Computed values

formula, space group, functional, remark, HgO–MgO mixing energy (P3221 endmembers as reference) [meV atom⁻¹]
Mg₂HgO₃, "C2/m, no. 12", rev-vdW-DF2, doubtful: the cell and its end members may not have kept one structure, 185.2